Simulation summary

monoclinic CdHgMg3SSe4 in Pm; LDA (remark: doubtful: it includes the strain energy of another functional's geometry); energy of mixing from Cd4HgSSe4 and Mg4HgSSe4 in the R3m structure 4.002 meV/atom